Calculated properties

When a Ga atom (neighbours O at 1.88, 1.92, 1.94, 1.95 and 1.96 Å; nearest metal Zn at 2.80 Å) in reduced-density amorphous InGaZnO4 (ρ = 5.24 g cm⁻³) (defect-free quenched configuration #2) is calculated with r2SCAN ΔSCF (remark: not checked against measurements; a learned potential made the glass), the Ga 2p core-level binding energy shift relative to the Ga average in the defect-free film is -0.52 eV.